We ran HSE on Ge3 Pt1 Sr1 in Fmm2 and found that its mean density of states in a window of roughly ±0.4 eV centred on EF is 0.275 states/eV per atom.
We ran HSE on Ag5 Cu3 in P4/mmm (-0.75% uniaxial strain parallel to [110]) and found that its mean density of states in a window of roughly ±0.2 eV centred on EF is 0.223 states/eV per atom, its E_strained − E_unstrained is 0.251 meV atom⁻¹ and its axial stress under uniaxial loading (tensile positive) is -0.643 GPa.
When TeO3 in Pnnm is calculated with HSE06+D3(BJ), the calculated Eg (direct) is 2.763 eV.
When C3 O1 Zr4 in Cmmm (in the Ti4C3O lattice) is calculated with GGA-PBEsol, the calculated VBM–CBM gap is 0.00 eV.
When Mg2 Te3 Zn1 in P63/mcm is calculated with r²SCAN, the density is 4.959 g/cc, the avg. NN distance rNN is 2.699 Å, the a-axis lattice constant is 7.319 Å, the unit-cell parameter c is 7.173 Å and the average Te-site bond length (first coordination sphere) is 2.558 Å.
When La3FeRu2Co6 in C2/m is calculated with r²SCAN+rVV10, the calculated VBM–CBM gap is 0.00 eV.
We ran vdW-DF-C09 on C1 Ca1 O3 in Imm2 and found that its calculated Eg (direct) is 4.915 eV.
When Au1 Br3 Rb4 in Cmmm is calculated with PET-OMAD-S (machine-learned potential), the E_form is -1.38 eV per atom.
We ran PET-OMAD-S (machine-learned potential) on Ga3 P3 Se2 Te4 in P-1 and found that its compression modulus is 56 GPa.
When Mo1 Ta3 W4 in Pmm2 is calculated with GGA-PBEsol, the intrinsic resistivity at 300 K is 41.8 μΩ·cm.
We ran HSE on Li3 S3 Se1 V1 in R3m and found that its calculated VBM–CBM gap is 2.89 eV.
When C1 Cl1 N1 in Pmmn is calculated with GW (G0W0@PBE), the calculated VBM–CBM gap is 9.18 eV.
When AuPdIn2 in Pm is calculated with N12, the E_form is -0.33 eV per atom.
When As2 K1 Li1 Mg2 in P4mm is calculated with r²SCAN, the electron effective mass m* is 0.23 m_0.
We ran PBEsol+D3(BJ) on GeSi7C2 in R3m (at 6 GPa) and found that its mean density of states in a window of roughly ±0.2 eV centred on EF is 0.114 states/eV per atom.
We ran HSE on CsRb2AsF6 in R3 and found that its density is 3.812 g/cc, its avg. NN distance rNN is 2.271 Å, its a-axis lattice constant is 6.775 Å and its average distance from the As site to its 6 nearest neighbors is 2.073 Å.
We ran HISS on Ca5 O6 Sr1 in C2/m (under biaxial strain of -1.5% in the (001) plane, other dimensions fixed) and found that its calculated VBM–CBM gap is 6.03 eV.
We ran GGA-PBEsol on Ba1 N8 O1 Si6 in Imm2 (under biaxial strain of -3.6% in the (001) plane, other dimensions fixed) and found that its E_strained − E_unstrained is 44.50 meV atom⁻¹ and its avg. in-plane stress (+ = tension) is -17.36 GPa.
We ran r²SCAN+rVV10 on La1 P1 Rh1 in I41md and found that its E_form is -1.40 eV per atom.
We ran N12 on C2 Ti3 V1 in R-3m and found that its volume per atom is 12.1 Å³ per atom.
When Al5NP3As in Imm2 is calculated with GGA-PBEsol, the E_form is -0.57 eV per atom.
We ran rev-vdW-DF2 on Br4 Sn1 in I-42m and found that its lowest q = 0 optical phonon frequency ν_opt (minus sign if imaginary) is 39.91 1/cm.
We ran r²SCAN on Mo2 Ta1 Ti1 in C2/m and found that its intrinsic resistivity at 300 K is 16.2 μΩ·cm.
We ran vdW-DF-C09 on Cu1 O3 Si1 in Pmma ((001) biaxial strain, ε = +1%) (remark: not the ground state) and found that its maximum site-projected spin moment is 0.031 μB.